Computed values

According to HSE06 on r2SCAN geometries, a Zn atom (bonded to 4 O at 1.93 to 2.03 Å) (the lower in coupling of 2 such) in a-InGaZnO4 (low density, 5.24 g/cc) (defect-free, quenched sample 5) (remark: such values missed their lab check; a learned potential made the glass) has a quadrupole coupling C_Q of ⁶⁷Zn of -20.7 MHz. According to LAK on r2SCAN geometries, a Zn atom (bonded to 4 O; 3.43 Å from the defect) at an O vacancy (charge 0; the missing O was bonded to 3 In and 1 Zn; nearest metals Zn at 1.8 Å, In at 2.0 Å, In at 2.5 Å, In at 2.7 Å and Zn at 2.8 Å) in a-In-Zn-O (cation ratio In:Zn = 1:1) (remark: such values missed their lab check; a learned potential made the glass) has a quadrupole coupling C_Q of ⁶⁷Zn of -28.0 MHz. At the HSE06 on r2SCAN geometries level, a Zn atom (bonded to 4 O; 2.39 Å from the defect) at interstitial H (charge -1; as a hydroxyl; nearest metals Zn at 2.3 Å, Zn at 2.3 Å, Zn at 2.4 Å, Zn at 2.5 Å and Zn at 2.7 Å) in amorphous In-Zn oxide (In:Zn = 1:3) (remark: such values missed their lab check; a learned potential made the glass; it may ionize in a larger cell; metals trap two of the electrons, and in HSE06 such forms are almost never as stable as charge +1; includes a lasting rearrangement of the glass) shows a quadrupole coupling C_Q of ⁶⁷Zn of 15.6 MHz. According to DFT (r2SCAN), a Zn atom (bonded to 4 O; 2.48 Å from the defect) at interstitial H (charge -1; as a hydroxyl; nearest metals Zn at 2.5 Å, Zn at 2.5 Å, Zn at 2.5 Å, Zn at 2.6 Å and Zn at 3.1 Å) in non-crystalline In–Ga–Zn oxide with [In]:[Ga]:[Zn] = 1:1:4 (remark: such values missed their lab check; a learned potential made the glass; metals trap two of the electrons, and in HSE06 such forms are almost never as stable as charge +1) has a quadrupole coupling C_Q of ⁶⁷Zn of -16.0 MHz and a field-gradient asymmetry η of 0.79. According to HSE06 on r2SCAN geometries, a Zn atom (bonded to 4 O and 1 H; to 4 O without the defect; 1.91 Å from the defect) at interstitial H (charge -1; as H on metal; nearest metals Zn at 1.7 Å, Zn at 1.9 Å, Zn at 2.3 Å, Zn at 2.6 Å and Zn at 3.1 Å) in amorphous In-Zn oxide (In:Zn = 1:5) (remark: such values missed their lab check; a learned potential made the glass; usually not the lowest form at this charge) has a quadrupole coupling C_Q of ⁶⁷Zn of -21.9 MHz. According to DFT (r2SCAN), a Zn atom (bonded to 5 O at 1.92 to 2.21 Å) in non-crystalline In–Ga–Zn oxide with [In]:[Ga]:[Zn] = 3:1:2 (defect-free, quenched sample 1) (remark: such values missed their lab check; a learned potential made the glass) has a quadrupole coupling C_Q of ⁶⁷Zn of 26.3 MHz and a field-gradient asymmetry η of 0.69. At the DFT (r2SCAN) level, a Zn atom (bonded to 4 O; 1.97 Å from the defect) at an O vacancy (charge 0; the missing O was bonded to 1 In, 1 Ga and 1 Zn; nearest metals Ga at 1.5 Å, In at 1.7 Å, Zn at 2.0 Å, Ga at 3.1 Å and Zn at 3.5 Å) in amorphous In-Ga-Zn oxide (In:Ga:Zn = 2:1:1) (remark: such values missed their lab check; a learned potential made the glass) shows a quadrupole coupling C_Q of ⁶⁷Zn of -21.0 MHz and a field-gradient asymmetry η of 0.60. According to HSE06 on r2SCAN geometries, a Zn atom (bonded to 4 O; 3.77 Å from the defect) at an O vacancy holding one H (charge +1; as H on metal; the missing O was bonded to 1 In, 1 Ga and 1 Zn; nearest metals Ga at 1.9 Å, Zn at 2.3 Å, In at 2.6 Å, Zn at 3.0 Å and In at 3.5 Å) in non-crystalline In–Ga–Zn oxide with [In]:[Ga]:[Zn] = 4:2:3 (remark: such values missed their lab check; a learned potential made the glass) has a quadrupole coupling C_Q of ⁶⁷Zn of 17.6 MHz. According to LAK on r2SCAN geometries, a Zn atom (bonded to 5 O at 1.89 to 2.18 Å) in amorphous In-Ga-Zn oxide (In:Ga:Zn = 4:1:1) (defect-free, quenched sample 3) (remark: such values missed their lab check; a learned potential made the glass) has a quadrupole coupling C_Q of ⁶⁷Zn of -16.2 MHz. According to LAK on r2SCAN geometries, a Zn atom (bonded to 5 O at 1.90 to 2.46 Å) in amorphous In-Ga-Zn oxide (In:Ga:Zn = 10:1:1) (defect-free, quenched sample 1) (remark: such values missed their lab check; a learned potential made the glass; the sign means little, as η is near 1) has a quadrupole coupling C_Q of ⁶⁷Zn of 22.3 MHz. At the HSE06 on r2SCAN geometries level, a Zn atom (bonded to 4 O; 2.63 Å from the defect) at an O vacancy holding two H (charge 0; as two H on metals; the missing O was bonded to 1 Ga and 3 Zn; nearest metals Zn at 1.6 Å, Ga at 1.9 Å, Zn at 1.9 Å, Zn at 3.0 Å and Zn at 3.2 Å) in a-Ga-Zn-O (cation ratio Ga:Zn = 1:2) (remark: such values missed their lab check; a learned potential made the glass) shows a quadrupole coupling C_Q of ⁶⁷Zn of -28.0 MHz. According to HSE06 on r2SCAN geometries, a Zn atom (bonded to 4 O and 1 H; to 5 O without the defect; 1.90 Å from the defect) at an O vacancy holding one H (charge -1; as H on metal; the missing O was bonded to 3 In and 1 Zn; nearest metals In at 1.7 Å, Zn at 2.1 Å, In at 2.5 Å, In at 2.6 Å and In at 3.4 Å) in non-crystalline In–Ga–Zn oxide with [In]:[Ga]:[Zn] = 5:1:3 (remark: such values missed their lab check; a learned potential made the glass; it may ionize in a larger cell; metals trap two of the electrons, and in HSE06 such forms are almost never as stable as charge +1) has a quadrupole coupling C_Q of ⁶⁷Zn of -23.7 MHz.